Computed values

BiMn2Sb in P-6m2, #187 by DFT (PBEsol) => average current spin polarisation with electron–phonon scattering alone 47 %, max. current spin polarization P_max over all directions (e–ph scattering only) 82 %, magnitude of the mean phonon-limited current spin polarization 47 %, phonon-limited resistivity along the most conductive direction at room temperature 16.02 μΩ·cm
Cu2MnIn in Fm-3m by DFT (PBEsol) => average current spin polarisation with electron–phonon scattering alone 72 %, max. current spin polarization P_max over all directions (e–ph scattering only) 72 %, magnitude of the mean phonon-limited current spin polarization 72 %, phonon-limited resistivity along the most conductive direction at room temperature 9.02 μΩ·cm
W2MoMnB4 in Pmm2 by DFT (PBEsol) => average current spin polarisation with electron–phonon scattering alone -10 %, max. current spin polarization P_max over all directions (e–ph scattering only) 36 %, magnitude of the mean phonon-limited current spin polarization 10 %, phonon-limited resistivity along the most conductive direction at room temperature 13.31 μΩ·cm
full-Heusler AlCo2Fe by DFT (PBEsol) => average current spin polarisation with electron–phonon scattering alone 70 %, max. current spin polarization P_max over all directions (e–ph scattering only) 70 %, magnitude of the mean phonon-limited current spin polarization 70 %, phonon-limited resistivity along the most conductive direction at room temperature 5.35 μΩ·cm